| crystal | space group | theory | D(E) averaged from about 0.4 eV below to about 0.4 eV above EF [states/eV per atom] |
|---|---|---|---|
| LaFeGe | P4/nmm | v2-sregTM | 0.879 |